With r²SCAN+rVV10, we obtain for Ba2Sr4As3F2 (I4/mmm) a first-neighbor distance r(Sr–F) of 2.51 angstrom, a first-neighbor distance r(Ba–F) of 2.76 angstrom, a first-neighbor distance r(Sr–As) of 3.17 angstrom and a first-neighbor distance r(Ba–As) of 3.31 angstrom. With DFT (r2SCAN), we obtain for LaSc2Cu (P4/mmm) a first-neighbor distance r(Sc–Cu) of 2.81 angstrom and a shortest La–La distance of 3.31 angstrom. Calculations on YIrAl4Ge2 (R-3m) with DFT (r2SCAN) yield a first-neighbor distance r(Ir–Al) of 2.51 angstrom, a first-neighbor distance r(Al–Ge) of 2.58 angstrom and a first-neighbor distance r(Y–Ge) of 2.95 angstrom. With DFT (r2SCAN), we obtain for Zr2Ga3 (Fdd2) a shortest Ga–Ga distance of 2.59 angstrom and a first-neighbor distance r(Zr–Ga) of 2.83 angstrom. With r²SCAN+rVV10, we obtain for Tl5ScSe4 (C2/m) a first-neighbor distance r(Sc–Se) of 2.74 angstrom and a first-neighbor distance r(Tl–Se) of 2.90 angstrom. Calculations on Mg5NbRh6 (Cmmm) with DFT (r2SCAN) yield a first-neighbor distance r(Nb–Rh) of 2.62 angstrom and a first-neighbor distance r(Mg–Rh) of 2.65 angstrom. With DFT (r2SCAN), we obtain for Sc5GaTe4 (I4/m) a first-neighbor distance r(Sc–Ga) of 2.67 angstrom and a first-neighbor distance r(Sc–Te) of 2.92 angstrom. With DFT (r2SCAN), we obtain for Dy2Mn3Si5 (P4/mnc) a first-neighbor distance r(Mn–Si) of 2.38 angstrom and a first-neighbor distance r(Dy–Si) of 2.79 angstrom. Calculations on ScMnAu4 (P4/mmm) with DFT (r2SCAN) yield a shortest Au–Au distance of 2.76 angstrom, a first-neighbor distance r(Mn–Au) of 2.83 angstrom and a first-neighbor distance r(Sc–Au) of 2.87 angstrom. Calculations on Zr3SnB (Cmcm) with DFT (r2SCAN) yield a first-neighbor distance r(Zr–B) of 2.38 angstrom and a first-neighbor distance r(Zr–Sn) of 3.01 angstrom. Calculations on TmCoC2 (Amm2) with DFT (r2SCAN) yield a shortest C–C distance of 1.38 angstrom, a first-neighbor distance r(Co–C) of 1.91 angstrom and a first-neighbor distance r(Tm–C) of 2.58 angstrom. With r²SCAN+U, we obtain for RbLuNiO3 (Cmcm) a first-neighbor distance r(Ni–O) of 1.91 angstrom, a first-neighbor distance r(Lu–O) of 2.23 angstrom and a first-neighbor distance r(Rb–O) of 2.97 angstrom. Calculations on Rb3ClF2 (Immm) with r²SCAN+rVV10 yield a first-neighbor distance r(Rb–F) of 2.67 angstrom and a first-neighbor distance r(Rb–Cl) of 3.42 angstrom. Calculations on C5H3NO3S (Pna2_1) with r²SCAN+rVV10 yield a first-neighbor distance r(C–H) of 1.08 angstrom, a first-neighbor distance r(C–O) of 1.22 angstrom, a first-neighbor distance r(O–N) of 1.23 angstrom, a shortest C–C distance of 1.38 angstrom and a first-neighbor distance r(C–S) of 1.71 angstrom. Calculations on PaIO6 (R-3) with DFT (r2SCAN) yield a first-neighbor distance r(I–O) of 1.87 angstrom and a first-neighbor distance r(Pa–O) of 2.16 angstrom. Calculations on MgIn2GeO6 (R3) with DFT (r2SCAN) yield a first-neighbor distance r(Ge–O) of 1.89 angstrom, a first-neighbor distance r(Mg–O) of 2.02 angstrom and a first-neighbor distance r(In–O) of 2.10 angstrom. Calculations on Ba3Ir4Si16 (I4/mmm) with DFT (r2SCAN) yield a first-neighbor distance r(Ir–Si) of 2.40 angstrom, a shortest Si–Si distance of 2.44 angstrom and a first-neighbor distance r(Ba–Si) of 3.34 angstrom. With r²SCAN+rVV10, we obtain for Cs2Si2Se5 (C2/c) a first-neighbor distance r(Si–Se) of 2.18 angstrom and a first-neighbor distance r(Cs–Se) of 3.51 angstrom. With r²SCAN+U+rVV10, we obtain for AlMoBr7 (Pc) a first-neighbor distance r(Al–Br) of 2.24 angstrom and a first-neighbor distance r(Mo–Br) of 2.41 angstrom. Calculations on TaVPd4 (Pmmm) with DFT (r2SCAN) yield a shortest Pd–Pd distance of 2.70 angstrom, a first-neighbor distance r(V–Pd) of 2.74 angstrom and a first-neighbor distance r(Ta–Pd) of 2.76 angstrom. With DFT (r2SCAN), we obtain for YAg4Al8 (I4/mmm) a shortest Al–Al distance of 2.66 angstrom, a first-neighbor distance r(Ag–Al) of 2.67 angstrom and a first-neighbor distance r(Y–Al) of 3.22 angstrom. Calculations on calcium tetrafluoroborate (Ca(BF4)2) (C2/m) with DFT (r2SCAN) yield a first-neighbor distance r(B–F) of 1.36 angstrom and a first-neighbor distance r(Ca–F) of 2.26 angstrom. Calculations on Sc3Ag2Zn (P-3m1) with DFT (r2SCAN) yield a first-neighbor distance r(Sc–Ag) of 2.90 angstrom and a first-neighbor distance r(Sc–Zn) of 2.90 angstrom. Calculations on K2LiAgSe2 (Ibam) with r²SCAN+rVV10 yield a first-neighbor distance r(Li–Se) of 2.65 angstrom, a first-neighbor distance r(Ag–Se) of 2.77 angstrom and a first-neighbor distance r(K–Se) of 3.30 angstrom.